We ran AM05 on Mg1 Sb2 Si1 (P3m1) and found that its lowest q = 0 optical phonon frequency ν_opt (minus sign if imaginary) is 31.95 cm^-1. When Al2 N5 Sc2 Y1 (C2/m) is calculated with DFT-PBE, the volume is 11.0 Å³/atom.